{"formula": "water-solvated SiF3-C2H5", "case": "starting species, no attack yet on the dash-marked bond", "xc": "B3LYP-D4/C-PCM", "Si–C distance to the leaving group [Å]": 1.823}